Calculated properties

r2SCAN molecular dynamics run on clean Si(100) surface with the p(2×2) buckled-dimer reconstruction, one impact of a neutral 12 eV H atom, normal incidence, impact parameter 1.79 Å to a topmost Si and 0.84 Å to a second Si 1.4 Å below the top, T = 0 K (remark: not checked against measurements; the slab is thin for this impact; one trajectory, not a mean) finished: exit angle of the transmitted H (from the normal) = 34 degrees, scattering angle of the transmitted H (from its incident direction) = 34 degrees